{"compound": "CeCu2Si2", "space_group": "I4/mmm, tetragonal", "system": "(100) surface plane, film thickness 6.0 Å", "method": "HISS", "remark": "doubtful: the average over energy may be far from the value at the Fermi level itself, and can even change the other way", "N(E) within ~0.2 eV of E_F [states/eV per atom]": 0.663}
{"compound": "L12 AuCu3", "space_group": "Pm-3m, cubic", "system": "(311) surface plane, film thickness 6.7 Å", "method": "PBEsol", "N(E) within ~0.2 eV of E_F [states/eV per atom]": 0.287}
{"compound": "RhPd4Ni4", "space_group": "I4/mmm", "system": "(110) surface, 11.2 Å film", "method": "HSE06", "remark": "doubtful: the cells may be in different spin or electronic states, so their differences needn't come from the stated change", "N(E) within ~0.2 eV of E_F [states/eV per atom]": 0.245, "degree of spin polarisation around E_F [%]": -6.58, "largest local magnetic moment (spin contribution) [μ_B]": 1.418}
{"compound": "FeNi2", "space_group": "P-62m, hexagonal", "method": "LDA", "N(E) within ~0.2 eV of E_F [states/eV per atom]": 0.910, "degree of spin polarisation around E_F [%]": -63.61, "largest local magnetic moment (spin contribution) [μ_B]": 2.793}
{"compound": "VFe2Pt2", "system": "(001) film, about 8 Å thick ({110} on the underlying tetragonal axes)", "method": "r2SCAN", "remark": "doubtful", "N(E) within ~0.2 eV of E_F [states/eV per atom]": 0.737, "degree of spin polarisation around E_F [%]": -43.15, "largest local magnetic moment (spin contribution) [μ_B]": 3.105}
{"compound": "Y2HfP3", "space_group": "I4/mmm, tetragonal", "system": "(100) surface plane, film thickness 11.6 Å", "method": "HSE03", "N(E) within ~0.2 eV of E_F [states/eV per atom]": 0.284}
{"compound": "ZnAl3", "space_group": "P4/mmm, tetragonal", "system": "(110) surface plane, film thickness 4.0 Å", "method": "r2SCAN+D3(BJ)-ATM", "remark": "doubtful", "N(E) within ~0.2 eV of E_F [states/eV per atom]": 0.393}
{"compound": "SrCoZnP", "space_group": "P4/nmm, tetragonal", "system": "(101) surface plane, film thickness 7.0 Å", "method": "r2SCAN", "N(E) within ~0.2 eV of E_F [states/eV per atom]": 0.418, "largest local magnetic moment (spin contribution) [μ_B]": 0.000}
{"compound": "Sc2ZrPd", "space_group": "P4/mmm, tetragonal", "system": "(110) surface plane, film thickness 11.6 Å", "method": "PBEsol", "N(E) within ~0.2 eV of E_F [states/eV per atom]": 1.143}
{"compound": "Ta6NbCo6", "space_group": "R-3m, rhombohedral", "system": "(10-11) surface plane, film thickness 12.6 Å", "method": "HSE06", "N(E) within ~0.2 eV of E_F [states/eV per atom]": 0.706}
{"compound": "FeNi5", "space_group": "Cmmm", "system": "(010) surface, 15.6 Å film", "method": "PBEsol", "N(E) within ~0.2 eV of E_F [states/eV per atom]": 0.953, "largest local magnetic moment (spin contribution) [μ_B]": 2.806}
{"compound": "Pd3NiSb8", "space_group": "R-3", "system": "(0001) surface, 7.4 Å film", "method": "r2SCAN", "N(E) within ~0.2 eV of E_F [states/eV per atom]": 0.682}
{"compound": "Mn2Zn5", "space_group": "C2/c, monoclinic", "system": "(100) surface plane, film thickness 11.7 Å", "method": "HISS", "remark": "not the ground state", "N(E) within ~0.2 eV of E_F [states/eV per atom]": 0.291, "degree of spin polarisation around E_F [%]": -23.94, "largest local magnetic moment (spin contribution) [μ_B]": 4.337}
{"compound": "In2Te", "space_group": "P-3m1, trigonal", "system": "(0001) surface plane, film thickness 11.0 Å", "method": "HSE06", "N(E) within ~0.2 eV of E_F [states/eV per atom]": 0.369}
{"compound": "Nb3V", "space_group": "Fm-3m, cubic", "system": "(110) surface plane, film thickness 4.5 Å", "method": "PBEsol", "N(E) within ~0.2 eV of E_F [states/eV per atom]": 1.463}
{"compound": "ScZrTe", "space_group": "P4/nmm, tetragonal", "system": "(100) surface plane, film thickness 12.2 Å", "method": "r2SCAN", "N(E) within ~0.2 eV of E_F [states/eV per atom]": 0.773}
{"compound": "ZrTaIr2", "space_group": "P4/mmm", "system": "(110) surface, 8.4 Å film", "method": "PBEsol", "N(E) within ~0.2 eV of E_F [states/eV per atom]": 0.973}
{"compound": "SrPtAl2", "space_group": "R-3m, rhombohedral", "system": "(11-20) surface plane, film thickness 6.5 Å", "method": "MGGAC", "remark": "doubtful", "N(E) within ~0.2 eV of E_F [states/eV per atom]": 0.799}
{"compound": "Ti2Pd5", "space_group": "C2/c, monoclinic", "system": "(001) surface plane, film thickness 10.6 Å", "method": "r2SCAN", "N(E) within ~0.2 eV of E_F [states/eV per atom]": 0.665}
{"compound": "RuB2", "space_group": "Pmmn, orthorhombic", "system": "(100) surface plane, film thickness 4.3 Å", "method": "WC", "N(E) within ~0.2 eV of E_F [states/eV per atom]": 0.412}
{"compound": "FeGe2", "system": "(100) slab, approximately 9 Å thick", "method": "HSE06", "N(E) within ~0.2 eV of E_F [states/eV per atom]": 0.397, "degree of spin polarisation around E_F [%]": -7.46, "largest local magnetic moment (spin contribution) [μ_B]": 2.667}
{"compound": "TaWS3Se", "space_group": "Pm, monoclinic", "method": "r2SCAN+D3(BJ)", "N(E) within ~0.2 eV of E_F [states/eV per atom]": 0.350}
{"compound": "TaRu", "space_group": "Cmmm, orthorhombic", "system": "(110) surface plane, film thickness 9.0 Å", "method": "PBEsol", "N(E) within ~0.2 eV of E_F [states/eV per atom]": 0.632}
{"compound": "CoPt2Cu", "system": "(110) slab, approximately 8 Å thick, with Rh on the outermost Co sites", "method": "PBEsol", "N(E) within ~0.2 eV of E_F [states/eV per atom]": 1.163, "degree of spin polarisation around E_F [%]": -44.71, "largest local magnetic moment (spin contribution) [μ_B]": 2.065}
{"compound": "Sc2ZrGa2", "system": "(101) film, about 12 Å thick (on the ordered crystal's own axes), with In for the outermost Ga", "method": "r2SCAN", "N(E) within ~0.2 eV of E_F [states/eV per atom]": 1.026}
{"compound": "Co2CuAl3", "space_group": "P4/mmm, tetragonal", "system": "(101) surface plane, film thickness 8.1 Å", "method": "HSE06", "remark": "doubtful: the cells may be in different spin or electronic states, so their differences needn't come from the stated change", "N(E) within ~0.2 eV of E_F [states/eV per atom]": 0.245}
{"compound": "CaZrIr2Al", "space_group": "I-4m2, tetragonal", "system": "(100) surface plane, film thickness 8.4 Å", "method": "HSE06", "N(E) within ~0.2 eV of E_F [states/eV per atom]": 0.386}
{"compound": "TiSiSb", "space_group": "P4/nmm, tetragonal", "method": "r2SCAN", "N(E) within ~0.2 eV of E_F [states/eV per atom]": 0.428}
{"compound": "Pd5Ni", "space_group": "P4/mmm, tetragonal", "system": "(110) surface plane, film thickness 5.8 Å", "method": "PBEsol", "N(E) within ~0.2 eV of E_F [states/eV per atom]": 1.798, "degree of spin polarisation around E_F [%]": -40.76, "largest local magnetic moment (spin contribution) [μ_B]": 0.968}
{"compound": "ordered LaSe0.8S0.2", "space_group": "I4/mmm, tetragonal", "system": "(100) surface plane, film thickness 8.5 Å", "method": "HSE06", "remark": "doubtful", "N(E) within ~0.2 eV of E_F [states/eV per atom]": 0.517}
{"compound": "RuCo2Ni2", "space_group": "C2/m, monoclinic", "system": "(100) surface plane, film thickness 10.8 Å", "method": "PBEsol", "N(E) within ~0.2 eV of E_F [states/eV per atom]": 1.570, "degree of spin polarisation around E_F [%]": -26.85, "largest local magnetic moment (spin contribution) [μ_B]": 1.625}
{"compound": "ZrCoZn", "space_group": "P-62m, hexagonal", "system": "(10-10) surface plane, film thickness 11.7 Å", "method": "r2SCAN", "N(E) within ~0.2 eV of E_F [states/eV per atom]": 0.773}